Calculated properties

Crystal  Case  Theory  Result
wurtzite BeO with Zn on 8.33% of the cation sites  stress-free, one quasi-random Be44Zn4O48 cell, uniform polarization reversal through the layered hexagonal structure  r2SCAN  ½ΔP on switching, c-axis component 119.1 μC/cm²
Zn,O-codoped wurtzite AlN with 4.17% of the cation sites occupied by Zn and 4.17% of the anion sites by O  zero external stress, single Al$_{46}$Zn$_{2}$N$_{46}$O$_{2}$ SQS cell, concerted ferroelectric switching via layered hexagonal geometry  LDA  ½ΔP on switching, c-axis component 134.3 μC/cm²
wurtzite Al0.67Sc0.33N with Y on 16.7% of the cation sites  (0001) film at -2% biaxial strain, one quasi-random Al24Sc16Y8N48 cell, uniform polarization reversal through the layered hexagonal structure  LDA  ½ΔP on switching, c-axis component 101.3 μC/cm²
wurtzite ZnO:Ga with 12.5% cation-site substitution and 6.25% of cation sites vacant for charge compensation  zero external stress, single Zn$_{39}$Ga$_{6}$O$_{48}$ SQS cell, concerted ferroelectric switching via layered hexagonal geometry  r2SCAN+rVV10  ½ΔP on switching, c-axis component 80.4 μC/cm²; mean displacement of the anion sublattice relative to the cation sublattice 1.166 Å; average effective charge carried by an anion during switching -2.00 e